{"compound": "Na2PbI4", "space_group": "Cmmm", "system": "+2.4% biaxial strain in the (001) plane", "method": "DFT-r2SCAN", "longest Na–X distance (X = first-shell neighbor) [angstrom]": 3.336, "out-of-plane strain normal to (001) [%]": -1.204}
{"compound": "BeNa2GeSe3S", "space_group": "No. 1", "system": "-1.5% biaxial strain in the (001) plane", "method": "DFT-r2SCAN", "longest Na–X distance (X = first-shell neighbor) [angstrom]": 2.939, "out-of-plane strain normal to (001) [%]": 1.168}
{"compound": "Ga2Na2O2SSe", "space_group": "No. 6", "system": "+1% biaxial strain in the (001) plane", "method": "DFT-r2SCAN", "longest Na–X distance (X = first-shell neighbor) [angstrom]": 2.387, "out-of-plane strain normal to (001) [%]": -0.877}
{"compound": "Na3Li3TePo2", "space_group": "Imm2", "method": "DFT-r2SCAN", "longest Na–X distance (X = first-shell neighbor) [angstrom]": 3.617}